First-principles data

Q: What does TPSS give for SnSiO4(100) surface (Pmn2_1, No. 31) (8.9 Å film)?
A: The electron affinity (EA) is 5.68 eV.

Task: estimate the r2SCAN meta-GGA result for the (100) surface of lautite (CuAsS) (Pnma) (22.5 Å film).
Answer: electron affinity (EA) 4.25 eV

Q: What does DFT (PBEsol) give for SnSiGe2(11-20) surface (R3m, No. 160) (8.2 Å film, hydrogen-capped)?
A: The electron affinity (EA) is 3.51 eV.

Task: estimate the DFT (PBEsol) result for the neutral Se_W defect (next to 4 S and 2 Se) in a sheet of W2MoS4Se2 (27-atom cell) (remark: doubtful).
Answer: electron affinity (EA) 5.12 eV

Task: estimate the HSE06@PBE result for Ga4AlPAs4(010) surface (Cm, No. 8) (4.0 Å film).
Answer: electron affinity (EA) 3.40 eV

Task: estimate the DFT-LDA result for CuPt-ordered Ga2PAs(11-20) surface (R3m, No. 160) (3.9 Å film).
Answer: electron affinity (EA) 3.78 eV

Q: What does r2SCAN meta-GGA give for the I_Se defect (site 2 of 3) in a sheet of W2Mo2S5Se3 (16.7% I) (remark: doubtful)?
A: The electron affinity (EA) is 3.66 eV.

Task: estimate the r2SCAN+D3(BJ)-ATM result for a two-dimensional (2D) nanosheet of HAlS2.
Answer: electron affinity (EA) 3.22 eV

Task: estimate the HSE06@PBE result for the (010) surface of HfZrSe4 (P21/m) (5.9 Å film).
Answer: electron affinity (EA) 3.85 eV

Q: What does DFT (PBEsol) give for chalcopyrite-type NaPN2(110) surface (8.8 Å film)?
A: The electron affinity (EA) is 2.30 eV.

Q: What does HSE06 hybrid DFT give for anticotunnite sodium sulfide(010) surface (8.6 Å film)?
A: The electron affinity (EA) is 1.85 eV.

Task: estimate the r2SCAN meta-GGA result for the (11-20) surface of PbSnSSe (R3m) (4.3 Å film).
Answer: electron affinity (EA) 3.27 eV

Q: What does PBE0@PBE give for a two-dimensional (2D) nanosheet of MoSeTe (P-3m1, No. 164) (2 layers)?
A: The electron affinity (EA) is 2.95 eV.

Task: estimate the r2SCAN+rVV10 result for a sheet of GeBiSbTe4 (R3m) (2 layers) (remark: doubtful).
Answer: electron affinity (EA) 4.26 eV

Task: estimate the HSE06@PBE result for CdHg2Zn2Te5(010) surface (Cm, No. 8) (6.6 Å film).
Answer: electron affinity (EA) 3.40 eV

Task: estimate the DFT (PBEsol) result for Si5CGe4(11-20) surface (R3m, No. 160) (3.8 Å film).
Answer: electron affinity (EA) 4.50 eV

Task: estimate the DFT-LDA result for the (11-20) surface of CdZn3O4 (P3m1) (5.0 Å film).
Answer: electron affinity (EA) 5.06 eV

Q: What does HSE06@PBE give for the (100) surface of GeSiO4 (Pmn21) (4.2 Å film)?
A: The electron affinity (EA) is 6.50 eV.

Q: What does PBE+D3 give for Cd5STe4(11-20) surface (R3m, No. 160) (9.0 Å film)?
A: The electron affinity (EA) is 3.66 eV.

Q: What does r2SCAN meta-GGA give for MgZn2O3(010) surface (Cmc2_1, No. 36) (17.0 Å film)?
A: The electron affinity (EA) is 4.26 eV.

Task: estimate the DFT (PBEsol) result for Zn3SSeTe(11-20) surface (P3m1, No. 156) (8.2 Å film).
Answer: electron affinity (EA) 3.83 eV

Q: What does HSE06@PBE give for MgZnO2(010) surface (Pmc2_1, No. 26) (16.8 Å film)?
A: The electron affinity (EA) is 3.23 eV.

Q: What does rev-vdW-DF2 give for indium nitride(10-10) surface (9.3 Å film)?
A: The electron affinity (EA) is 5.09 eV.
Experimentally, InN (P63mc) has an electron affinity of 5.7 eV.

Q: What does DFT (PBE) give for disilicon dinitride oxide(010) surface (Cmc2_1, No. 36) (11.1 Å film)?
A: The electron affinity (EA) is 3.54 eV.